DFT results

Q: What does HSE06 on r2SCAN geometries give for a Zn atom (bonded to 4 O; 2.87 Å from the defect) at interstitial H (charge +1; as a hydroxyl; nearest metals Zn at 2.3 Å, Zn at 2.5 Å, In at 2.6 Å, Zn at 2.9 Å and In at 2.9 Å) in amorphous ternary oxide containing indium and zinc in a mole ratio of 1 to 1 (remark: such values missed their lab check; a learned potential made the glass)?
A: The nuclear quadrupole coupling constant C_Q of ⁶⁷Zn is -15.3 MHz.

Q: What does r2SCAN+rVV10 give for a single W adatom on uncoated InP(110)?
A: The nearest P neighbor distance in the transition-state geometry of the most favorable hop is 2.40 angstrom, the elevation above the unadsorbed surface's outermost atom at the activated state of the easiest hop is -0.21 angstrom, the Bader charge at the saddle point of the lowest-barrier hop is 0.52 e and the adatom local spin magnetic moment, magnitude, by Hirshfeld analysis at the saddle of the minimum-barrier hop is 2.98 μB.

Q: What does DFT (r2SCAN) give for the perfect screw dislocation in GaSb (F-43m) (Burgers vector 1/2⟨110⟩, line along ⟨110⟩, lowest core structure found, dipole array with cores 21 Å apart) (remark: not checked against measurements)?
A: The prelogarithmic energy factor is 0.307 eV/Å and the excess volume per unit length of dislocation line is 3.7 Å³/Å.

Q: What does B2GP-PLYP-D3(BJ)//ωB97X-D3(BJ) give for gaseous ZnCp (name: (cyclopentadienyl)zinc) (remark: not checked against measurements)?
A: The vertical ionization energy is 7.87 eV, the adiabatic ionisation potential (AIP) is 7.54 eV, the vertical electron affinity (VEA) is 1.19 eV, the AEA is 1.87 eV and the vertical detachment energy of the anion is 2.68 eV.

Task: estimate the r2SCAN on HSE06 geometries result for the C-Ge pair (CSi–GeSi) in α-quartz SiO$_{2}$ (charge -1, spin 1/2, about C1 symmetry, nucleus: Si with 4 O at 1.58 to 1.63 Å, 3.25 Å from the atom with the most spin) (remark: this charge is never the stable one).
Answer: net spin within the atom's Voronoi cell 0.006 electrons

Q: What does HSE06 on r2SCAN geometries give for a Zn atom (neighbours O at 1.93, 1.99, 2.05 and 2.08 Å; H at 1.74 Å; nearest metal Zn at 3.09 Å; 1.74 Å from the defect) at an O vacancy holding two H (charge +1; as two H on metals; the missing O was bonded to 2 In, 1 Ga and 1 Zn; nearest metals In at 2.1 Å, Zn at 2.2 Å, Ga at 2.3 Å, In at 2.7 Å and Zn at 3.1 Å) in amorphous InGaZnO$_{4}$ (remark: a learned potential made the glass; the structure isn't a minimum in HSE06; this form is never the stable one in HSE06)?
A: The s-orbital spin population in the atom's PAW sphere is -0.010 electrons, the p spin population ρ$_{p}$ inside the atom's PAW sphere is 0.005 electrons and the d spin density integrated over the atom's PAW sphere is 0.069 electrons.

Task: estimate the a collision-limit estimate on r2SCAN-D4//PBE0-D3(BJ) result for the gas-phase reaction Hf(nBu)Cl3 → HfCl3 + nBu (remark: not checked against measurements).
Answer: upper-limit estimate of log10(k$_{∞}$ / s⁻¹) at T = 200 °C -12.1, upper-limit estimate of log10(k$_{∞}$ / s⁻¹) at T = 300 °C -6.6 and upper-limit estimate of log10(k$_{∞}$ / s⁻¹) at T = 400 °C -2.7

Task: estimate the harmonic transition-state theory on optB88-vdW//rev-vdW-DF2 result for dissociation of adsorbed AlH(CH$_{3}$)Br into AlH(CH$_{3}$)* and Br* on Al-terminated Al$_{3}$Ta(110) (remark: the same calculation in rev-vdW-DF2 missed its lab check on barriers; no saddle was found on the path).
Answer: log10(k$_{1}$/s⁻¹), forward step, T = 200 °C 9.3, log10(k$_{1}$/s⁻¹), forward step, T = 300 °C 10.2, log10(k$_{1}$/s⁻¹), forward step, T = 400 °C 10.8, common logarithm of the rate constant of the back reaction in s⁻¹ per site, at 300 °C and unit coverages 13.1 and reactive sticking coefficient at 300 °C (log10) 0.0

Q: What does transition-state theory on r2SCAN+rVV10 give for the reaction [C5H7O2]* + Hf(NMe2)4 → NMe2* + [C5H7O2]Hf(NMe2)3 (Hf(NMe2)4 = tetrakis(dimethylamido)hafnium) at a full inhibitor layer of acetylacetone (enol) (bound by Hacac + NH2* → C5H7O2* + NH3; 3.4 per nm²) on amorphous Si$_{3}$N$_{4}$ with surface densities of 4.3 NH$_{2}$ and 4.3 NH per nm² (1.16 nm² periodic slab, gas held at 10 Pa) (remark: not checked against measurements; from a constrained structure, not a true saddle; its edge-sharing tetrahedra may be unusually reactive; one patch of a glass that a learned potential made; other bonds change too; the slab has a lower form; with estimated vibrations)?
A: The activation energy for reaction out of the adsorbed state from the Arrhenius equation at 250 °C is 5.60 eV, the log10 of the attempt frequency for reaction from the adsorbed state in s⁻¹ at 250 °C is 13.1, the common logarithm of the forward reaction rate coefficient (per second, from the adsorbed state) at 250 °C is -40.8 and the base-10 logarithm of the reactive sticking coefficient, 250 °C is -55.0.

Task: estimate the LAK on r2SCAN geometries result for antimony-doped Si$_{3}$Ge (P-4m2) containing 2.5×10²⁰ cm⁻³ of substitutional Sb_Ge (2.08% of that sublattice) (chemically ordered alloy, periodic neutral impurities, r2SCAN lattice of the undoped host, spin-orbit coupling neglected) (remark: the same calculation in HSE06 missed its lab check).
Answer: calculated ΔE$_{g}$ (undoped host, same electron density, jellium background) 0.002 eV

Q: What does optB88-vdW//r2SCAN+rVV10 give for the reaction [C2H3O2]* + MoCl5 → Cl* + [C2H3O2]MoCl4* at a full inhibitor layer of acetic acid (bound by AcOH → C2H3O2* + ½ H2; 6.7 per nm²) on bare (111) face of copper (lateral cell area: 1.48 nm²) (remark: not checked against measurements; a higher saddle may lie on the way; an unconfirmed saddle)?
A: The apparent activation energy relative to the separated reactants is 0.03 eV.

Task: estimate the DFT (LDA) result for Ce-substituted HfO$_{2}$ with the tetragonal P42/nmc structure and an Ce cation fraction of 6.25% (polar-phase (001) in-plane lattice, ε$_{∥}$ = -1%, this phase in its lowest-energy epitaxial orientation, single quasirandom Hf$_{30}$Ce$_{2}$O$_{64}$ supercell) (remark: not checked against measurements).
Answer: mean optical dielectric constant 5.40

Q: What does DD-PBE0 on HSE06 geometries give for Hf-site Si (SiHf) in monoclinic HfO$_{2}$ (P2$_{1}$/c, #14) (charge +1, spin 1/2, about C1 symmetry, nucleus: O with 1 Si at 1.79 Å and 2 Hf at 2.39 to 2.51 Å, 2.19 Å from the atom with the most spin)?
A: The isotropic ¹⁷O hyperfine constant A$_{iso}$ is -57.4 MHz, the ¹⁷O axial hyperfine parameter b with A∥ = a + 2b is -72.6 MHz, the ¹⁷O quadrupolar coupling constant C$_{Q}$ is 7.37 MHz and the net spin within the atom's Voronoi cell is 0.448 electrons.

Task: estimate the transition-state theory on ωB97M-V//r2SCAN+rVV10 result for the etch step HF(g) → F (on 1 Ti) + H (on 1 O) (HF splitting its H-F bond, starting over Ti and O) on hydroxylated anatase TiO$_{2}$(001) bearing 4.7 terminal OH groups per nm² (lateral cell area of 1.28 nm²) (remark: not checked against measurements).
Answer: log10 of the rate in s⁻¹ at which a free site reacts over the barrier with the gas at 1 Torr, 250 °C 4.4, log10 of the rate in s⁻¹ at which a free site reacts over the barrier with the gas at 1 Torr, 600 °C 3.9, log10 of the rate constant (s⁻¹) from the adsorbed state at 25 °C 9.7, log10 of the rate constant (s⁻¹) from the adsorbed state at 250 °C 10.7 and log10 of the rate constant (s⁻¹) from the adsorbed state at 600 °C 11.2

Task: estimate the RPBE//r2SCAN+rVV10 result for the reaction AsH3(g) → AsH2* + H* (dissociative adsorption) at two neighbouring rebonded atoms at a step's foot (bare Si and bare Si) on clean Si(001)-(2×1) with rebonded SB steps (4.73 nm² slab cell) (remark: not checked against measurements; the steps were kept buckled, though a level form with spins is lower in some methods).
Answer: adsorption energy of the reactant before it reacts (negative values mean binding) -0.08 eV

Q: What does rev-vdW-DF2//r2SCAN+rVV10 give for initially bare Ru(0001), after adsorbing 11.9 O per nm² (0.76 nm² cell) (remark: r2SCAN+rVV10 missed its lab check on level shifts)?
A: The surface work function is 6.38 eV and the ΔΦ relative to the unmodified surface is 1.14 eV.